Simulation summary

(110) thortveitite-type scandium disilicate surface / HSE06, as a correction to r2SCAN+rVV10 (remark: about 0.6 eV more on a face of like energy) / ionisation energy by HSE06 8.69 eV / electron affinity by HSE06 at the most stable face 2.27 eV
AgPdY (Pmma, No. 51) / r2SCAN / net magnetic moment 0.00 μB per atom
Ag<sub>2</sub>Te<sub>3</sub>S (Cc, No. 9) / HSE06 / theoretical band gap 0.40 eV
(11-1) double perovskite NbScSr<sub>2</sub>O<sub>6</sub> surface (P2<sub>1</sub>/c, No. 14) / r2SCAN / surface energy 1.25 J/m²
Cu<sub>2</sub>SiTe<sub>2</sub>Se (Cmc2<sub>1</sub>, No. 36) / a search for surface states (r2SCAN+rVV10) / theoretical reach of empty surface states into the gap 0.00 eV / theoretical reach of filled surface states into the gap 0.00 eV / theoretical part of the gap that surface states fill 0.00 eV
Zr3SiN (Cmcm) / r2SCAN / net magnetic moment 0.00 μB per atom
(11-22) V<sub>3</sub>Ta<sub>2</sub>Si surface (P6<sub>3</sub>/mmc, No. 194) / PBEsol / surface energy 2.80 J/m²
LiNbO3-type zinc metastannate (R3c, No. 161) / HSE06 with spin-orbit coupling where it matters, at 300 K / density-of-states mass of the holes in HSE06 8.21 mₑ
Ru<sub>5</sub>Ta<sub>3</sub>B<sub>2</sub> (P4/mbm, No. 127) / r2SCAN / volume 13.2 Å³ per atom
Al<sub>2</sub>InN<sub>3</sub> (Cmc2<sub>1</sub>, No. 36) / r2SCAN / energy of the cheapest swap of two unlike atoms 0.90 eV
TaTi<sub>5</sub>N<sub>6</sub> (C2/m, No. 12) / r2SCAN+rVV10 / elongation of the equilibrium shape 1.01 / flatness of the equilibrium shape 1 / mean surface energy of the equilibrium shape 1.77 J/m² / formation energy of a 5 nm particle -1.737 eV per atom / sphericity of the equilibrium shape 0.81
(010) HgCu<sub>2</sub>GeTeS<sub>3</sub> surface (Cm, No. 8) / r2SCAN (remark: on (010), nearest to Hg and S) / barrier to splitting gaseous H2 in r2SCAN 0.87 eV / transition-state energy for splitting H2 in r2SCAN 0.87 eV